Calculated properties

## H-terminated Si(100)-(2×1) (one H per dimer atom), gain peak (mostly the antisymmetric N-C stretch of CH2 bonded to C and N; the higher in wavenumber of 2 such) in the infrared difference spectrum (after less before, reacting groups only, field normal to the surface, 20 cm-1 line width) of the step Si-H* + Hf(NEt2)4 → Si-Hf(NEt2)3* + HNEt2, 1.2 nm² cell
r²SCAN+rVV10 results
remark: not checked against measurements; the product may have lower forms
IR band strength gained per cell, quoted for a single line with the same peak height: 34 km/mol

## the reaction MoH2Cp2* → MoHCp2* + H* on Si-terminated tetragonal MoSi2(112) precovered with 3.0 (Cp) per nm², 1.65 nm² cell
harmonic transition-state theory on RPBE//rev-vdW-DF2 results
remark: the search may have missed a lower arrangement of the layer; any barrier to entering the layer is left out; may be too fast, as any rise to the separated fragments isn't counted
log10 of the reactive uptake coefficient at 300 °C, excluding site blocking by the layer: -25.1

## amorphous indium gallium zinc oxide with an atomic ratio of In:Ga:Zn = 2:1:2, hydroxyl's O at interstitial H (charge +1)
LAK with a full core hole on r²SCAN geometries results
remark: such values missed their lab check; a learned potential made the glass; some sites aren't minima in HSE06; some sites include a lasting rearrangement of the glass
O K-edge XANES onset at 0.25 Mb (mean of the 6 sites with 2 In and 1 Zn nearest neighbours, broadened by 1 eV, energy scale aligned to the measured ZnO peak): 533.34 eV
O K-edge XANES onset at 0.25 Mb (mean of the 4 sites with 1 In and 1 Zn nearest neighbours, broadened by 1 eV, energy scale aligned to the measured ZnO peak): 533.41 eV
O K-edge XANES onset at 0.25 Mb (mean of the 4 sites with 1 In and 2 Zn nearest neighbours, broadened by 1 eV, energy scale aligned to the measured ZnO peak): 533.60 eV
E_centroid (O K-edge XAS, 528–548 eV, 1 eV broadening, calibrated to expt. ZnO peak, avg. of 28 sites): 539.41 eV
O K-edge XANES centroid energy (min. of 28 sites, range 528–548 eV, broadening 1 eV, calibrated to the expt. ZnO peak): 538.77 eV
highest O K-edge XAS centroid among 28 sites (528–548 eV window, 1 eV broadening, aligned to the experimental peak of ZnO): 539.93 eV

## Sn on Si's site near the interface of SiO2 on Si0.75Ge0.25(001) strained to Si, 1.1 Å into the amorphous SiO2 from interface 1, at a site bonded to 4 O
TASK results
remark: one site in one model; shallow levels aren't counted
thermodynamically stable charge state for all Fermi levels in the Si0.75Ge0.25 gap: 0.00 e

## thermal ALD of CoSi on Co/Si-terminated CoSi(100) from Co(CH2CHCH2)(CO)3, then SiHCl3, then H2, doses: 10 Pa for 2 s then 100 Pa for 10 s then 100 Pa for 10 s, with 5 s purges
a mean-field microkinetic model on RPBE//rev-vdW-DF2 (worse than guessing on published processes) results
remark: this model missed its lab check; growth from the precursor alone may be false; the model has no sink for the precursor's carbon, so any that stays limits growth; some by-products' volatility is assumed; no growth of CoSi, with solid C favoured; that may be false, as this functional puts deposition too far uphill
net number of Co atoms deposited per unit area per cycle at 100 °C: 0.0063 atoms/nm²
net number of Si atoms deposited per unit area per cycle at 100 °C: 0.0063 atoms/nm²

## pristine NiAl(110), ordered monolayer of the alcohol C12H26O (R-OH → RO* + ½ H2, R = dodecyl), 4.33 molecules per nm², 1 per cell
r²SCAN+rVV10 on rev-vdW-DF2 geometries results
remark: not checked against measurements
ΔE_rxn per molecule (vs uncoated surface + gas, negative if favourable): -1.88 eV
bare-substrate work function: 4.86 eV

## wurtzite aluminum nitride, V_Al-Si_Al complex, net spin 1 μB at charge -1 and 0 μB at charge -2, in a metastable form at charge -1
DD-r²SCAN results
(-1/-2) level relative to the valence band maximum: 2.98 eV
(-1/-2) level's depth below the conduction band minimum: 3.67 eV

## ZnO(10-10) (wurtzite, clean surface), surface Zn atom (bonded to 3 O, and to I of the adsorbate; level with the adsorbate-free surface's top heavy atom) beside reacted SiH2I2 (split into H2ISi (on O and Zn) and I (on Zn)), coverage 0.75 per nm²
r²SCAN ΔSCF on r²SCAN+rVV10 geometries results
remark: its lab check passed, but had no case like this; its calibration, in a metal, may not carry over; other products may be lower
Zn 2p3/2 binding energy (referenced to the vacuum level of the adsorbate-free surface, calibrated to one measured line): 1026.43 eV

## EtOH adsorbate on bare GaSb(110), coverage 0.63 per nm², intact
ωB97M-V//r²SCAN+rVV10 results
remark: the same calculation in r2SCAN+rVV10 missed its lab check
binding energy to the surface (negative if bound): -1.02 eV

## Al2O3 on InGaZnO4 (both amorphous), added N atom (bonded to 2 O at 1.31 to 1.33 Å and 1 In at 2.17 Å; 1.5 Å into the amorphous Al2O3 from the interface) at an O vacancy with added N (charge +4; spin moment 1 μB; 1.5 Å into the amorphous Al2O3 from the interface) in a stack
HSE06 hybrid DFT results
remark: one small model of the interface; includes a wider rearrangement of the stack; an unsure alignment; atoms move off their sites
net charge on N from ground-state IAO population analysis: 0.13 e

## tetragonal (P42/nmc) HfO2 co-doped with 6.25 at.% Y and 3.12 at.% Mo (cation basis), stress-free, one quasi-random Hf29Y2MoO64 cell
r²SCAN+rVV10 results
mass density ρ: 10.089 g/cm3

## amorphous indium gallium zinc oxide with an atomic ratio of In:Ga:Zn = 4:1:1, In atom (bonded to 6 O; 2.83 Å from the defect) at interstitial H (charge -1; as a hydroxyl; nearest metals Zn at 2.4 Å, In at 2.5 Å, Zn at 2.7 Å, In at 2.8 Å and In at 3.0 Å)
HSE06 on r²SCAN geometries results
remark: such values missed their lab check, which had only other elements; a learned potential made the glass; it may ionize in a larger cell; metals trap two of the electrons, and in HSE06 such forms are almost never as stable as charge +1
C_Q(¹¹⁵In): 204 MHz

## monoclinic zirconia, Ta_Zr-Al_Zr complex, charge -1, spin 1/2, about C1 symmetry, nucleus: Zr with 7 O at 2.06 to 2.34 Å, 3.24 Å from the atom with the most spin
r²SCAN on HSE06 geometries results
remark: hardly checked against measurements for such a metal; the isotropic part lacks core polarization; in a test radical the isotropic part was over 25% off the all-electron value
⁹¹Zr dipolar hyperfine term T (A∥ = a_iso + 2T): 2.46 MHz

## a-InGaZnO4 surface at a coverage of 6.9 OH/nm², band of the Ga-O stretch of OH bonded to Ga (the lower in wavenumber of 2 such; one mode per cell) at the reacting site after the step O-H* + AlMe3 → O-AlMe2* + CH4, 1.2 nm² cell
GGA-PBEsol results
remark: one small patch, and a learned potential made the glass; the product may have lower forms
avg. bond length (stretching bonds): 1.830 angstrom

## β-Si3N4(0001) covered with NH2 (6.0 nm⁻²) and NH (6.0 nm⁻²), band of the wag of CH2 bonded to two C (mixed with the bend of CH bonded to two C and Ru; the higher in wavenumber of 2 such; one mode per cell) at the reacting site after the step Ru(chd)(CO)3 → Ru(chd)(CO)2* + CO (chd = 1,3-cyclohexadiene), 1.5 nm² cell
r²SCAN+rVV10 results
remark: the product may have lower forms
relative contribution of the named vibration to the band: 71 %

## α-cristobalite SiO2(101) surface with 4.9 single silanol groups per nm², band of the antisymmetric N-C stretch of CH3 bonded to N (mixed with the rock of CH3 bonded to N; the lower in wavenumber of 2 such; one mode per cell) at the reacting site after the step O-HfCl3* + Me2NNH2 → O-HfCl2(NHNMe2)* + HCl (earlier: HfCl4 binds at O-H and loses Cl as HCl), 1.6 nm² cell
GGA-PBEsol results
remark: such values missed their lab check in r2SCAN+rVV10; the product may have lower forms
ν̃_harm: 987 cm-1